cubic Lu₂Ti₂O₇(100) covered by cubic MgPd(100) was studied in r2SCAN+rVV10 with HSE06 band edges (remark: this method failed a lab check: a barrier's change between two metals on one substrate), where its n-type SBH equals 0.84 eV and its p-type SBH equals 3.43 eV. hexagonal BN(0001) covered by bcc Cr(100) was studied in r2SCAN+rVV10 with HSE06 band edges (remark: this method failed a lab check: a barrier's change between two metals on one substrate), where its n-type SBH equals 1.35 eV and its p-type SBH equals 4.16 eV. the interface between Pd₂Ga and InGaP₂(001) was studied in r2SCAN with HSE06 band edges (remark: this method failed its lab check), where its n-type SBH equals 1.09 eV and its p-type SBH equals 0.64 eV. Within r2SCAN+rVV10 with HSE06 band edges, monoclinic MgWO₄(010) covered by bcc Nb(110) (remark: this method failed a lab check: a barrier's change between two metals on one substrate) is found to have an n-type SBH of 0.46 eV and a p-type SBH of 4.36 eV. Within r2SCAN with HSE06 band edges, TiB2 on Ge(111) (remark: this method failed its lab check) is found to have an n-type SBH of 0.72 eV and a p-type SBH of -0.07 eV. Within r2SCAN with HSE06 band edges, VP4 on AlGaAs2(001) (remark: this method failed its lab check) is found to have an n-type SBH of 0.99 eV and a p-type SBH of 0.75 eV. Within r2SCAN with HSE06 band edges, the interface between YSi and GaSb(100) (remark: this method failed a lab check: a barrier's change between two contacts on one III–V crystal; this method failed a lab check: a barrier's change between two nitrides or other such compounds on Si or Ge) is found to have an n-type SBH of 0.22 eV and a p-type SBH of 0.32 eV. Measurements on Ag on KBr find a Schottky barrier for electrons of 4.3 eV (single crystal, internal photoemission threshold). Ag(111) on KBr(001) (rock salt structure) was studied in r2SCAN+rVV10 with HSE06 band edges, where its n-type SBH equals 2.47 eV. the interface between Sc₃Si₅ and GaN(000-1) was studied in r2SCAN with HSE06 band edges (remark: this method failed its lab check), where its n-type SBH equals -0.67 eV and its p-type SBH equals 3.82 eV. Within r2SCAN with HSE06 band edges, K on GaSb(001) (remark: this method failed a lab check: a barrier's change between two contacts on one III–V crystal; this method failed a lab check: a barrier's change between two nitrides or other such compounds on Si or Ge) is found to have an n-type SBH of 0.00 eV and a p-type SBH of 0.54 eV. Within r2SCAN+rVV10 with HSE06 band edges, orthorhombic GdAlO₃(110) covered by MAX-phase Ti₂AlN(0001) (remark: this method failed a lab check: a barrier's change between two metals on one substrate; 4f levels left out) is found to have an n-type SBH of 2.54 eV and a p-type SBH of 4.30 eV. Within HSE06 hybrid DFT, Bi_Si substitutional impurity at the Ti₅Si₃(0001)∥Si(111) interface (1.95 x 10^14 cm^-2) (remark: a nearly equal site gives another shift; this method puts another site lower; an idealized interface; the same calculation in r2SCAN failed its lab check) is found to have a ΦBn of 0.40 eV and a Schottky barrier height to p-type material, φBp of 0.76 eV. Within r2SCAN with HSE06 band edges, the interface between TaRh₃ and ZnO(000-1) (remark: this method failed its lab check) is found to have an n-type SBH of -0.15 eV and a p-type SBH of 2.65 eV. Within r2SCAN+rVV10 with HSE06 band edges, the NaF(110) (rock salt structure)–CoAl(110) interface is found to have an n-type SBH of 2.67 eV. tetragonal SrS₂(112) covered by tetragonal ZrH₂(101) was studied in r2SCAN+rVV10 with HSE06 band edges (remark: this method failed a lab check: a barrier's change between two metals on one substrate), where its n-type SBH equals 1.04 eV and its p-type SBH equals 1.33 eV. Within r2SCAN+rVV10 with HSE06 band edges, Pnma PdSi(111) on F-43m GaSb(110) (remark: this method failed a lab check: a barrier's change between two metals on one substrate) is found to have an n-type SBH of 0.58 eV and a p-type SBH of 0.03 eV. palmierite-type Ba₃V₂O₈(0001) covered by CsCl-type TbZn(111) was studied in r2SCAN+rVV10 with HSE06 band edges (remark: this method failed a lab check: a barrier's change between two metals on one substrate; 4f levels left out), where its n-type SBH equals 0.48 eV and its p-type SBH equals 4.86 eV. Within r2SCAN with hybrid band edges, the GaN/a-Al₀.₈Ga₀.₂O₁.₅ interface (remark: a learned potential made the glass; this method failed a lab check: barrier for electrons) is found to have a CBO (Al₀.₈Ga₀.₂O₁.₅ relative to GaN) of 2.123 eV. I4/mmm Y2BiO2(103) on R-3m KYS2(10-14) was studied in r2SCAN+rVV10 with HSE06 band edges (remark: this method failed a lab check: a barrier's change between two metals on one substrate), where its n-type SBH equals 0.39 eV and its p-type SBH equals 2.87 eV. Ni(111) on BaO(110) (rock salt structure) was studied in r2SCAN+rVV10 with HSE06 band edges, where its n-type SBH equals 0.62 eV. Within r2SCAN with HSE06 band edges, the interface between Co₃B and 4H-SiC(000-1) (remark: this method failed its lab check) is found to have an n-type SBH of 1.18 eV and a p-type SBH of 1.96 eV. Within r2SCAN+rVV10 with HSE06 band edges, tetragonal Si₃Ge(110) [diamond structure (100)] covered by tetragonal WSi₂(110) (remark: this method failed a lab check: a barrier's change between two metals on one substrate) is found to have an n-type SBH of 0.40 eV and a p-type SBH of 0.43 eV. Within r2SCAN+rVV10 with HSE06 band edges, the AlF₃(10−10) (rhombohedral trifluoride structure)–Rh(111) interface is found to have an n-type SBH of 2.96 eV. cubic GaN(100) covered by cubic FeRh(100) was studied in r2SCAN+rVV10 with HSE06 band edges (remark: this method failed a lab check: a barrier's change between two metals on one substrate), where its n-type SBH equals 1.12 eV and its p-type SBH equals 1.89 eV. Zr5Si3 on Si(111), with segregated Te was studied in r2SCAN with HSE06 band edges (remark: this method failed its lab check), where its n-type SBH equals 0.30 eV and its p-type SBH equals 0.82 eV. In experiments on Pd on GaAs, the Schottky barrier for electrons is 0.88 eV (single crystal, (110) face, n-type, clean surface, C/V) and the Schottky barrier for holes is 0.5 eV (single crystal, (100) face, p-type, I-V). Pd on GaAs(001) was studied in r2SCAN with HSE06 band edges (remark: this method failed a lab check: a barrier's change between two contacts on one III–V crystal; this method failed a lab check: a barrier's change between two nitrides or other such compounds on Si or Ge), where its n-type SBH equals 0.72 eV and its p-type SBH equals 0.51 eV. P63/mmc Mo2GaC(0001) on P21 HfZrO4(001) [ferroelectric hafnia (100)] was studied in r2SCAN+rVV10 with HSE06 band edges (remark: this method failed a lab check: a barrier's change between two metals on one substrate), where its n-type SBH equals 1.76 eV and its p-type SBH equals 3.96 eV. Within r2SCAN with HSE06 band edges, Dy on InGaAs2(001) (remark: this method failed a lab check: a barrier's change between two contacts on one III–V crystal; this method failed a lab check: a barrier's change between two nitrides or other such compounds on Si or Ge; 4f levels left out) is found to have an n-type SBH of -0.23 eV and a p-type SBH of 0.75 eV. Within r2SCAN with HSE06 band edges, the interface between V₅Si₃ and Ge(110) is found to have an n-type SBH of 0.60 eV and a p-type SBH of 0.05 eV. Within r2SCAN with HSE06 band edges, TaPd3 on diamond(001) (remark: this method failed its lab check) is found to have an n-type SBH of 4.01 eV and a p-type SBH of 1.29 eV. Within r2SCAN meta-GGA, Bi_Si substitutional impurity at the TiSi(101)∥Si(001) interface (1.69 x 10^14 cm^-2) (remark: a nearly equal site gives another shift; an idealized interface; this method failed its lab check) is found to have a ΦBn of 0.13 eV and a Schottky barrier height to p-type material, φBp of 0.65 eV. P63/mmc Nb2AlC(0001) on R-3 Y6WO12(11-20) was studied in r2SCAN+rVV10 with HSE06 band edges (remark: this method failed a lab check: a barrier's change between two metals on one substrate), where its n-type SBH equals 0.17 eV and its p-type SBH equals 4.25 eV.